crystal	symmetry	theory	d_powder(ω = 0) [pm/V]	maximum static SHG coefficient for parallel polarizations [pm/V]
hexagonal LiIO3	-	r2SCAN, static, by perturbation theory	8.76	10.52
BaB2O3F2	P2_1	r2SCAN, static, by perturbation theory	0.46	0.92
K2NaSbS3	Cc	r2SCAN, static, by perturbation theory	7.25	16.55
CsAlS2	P-43m	r2SCAN, static, by perturbation theory	2.14	2.92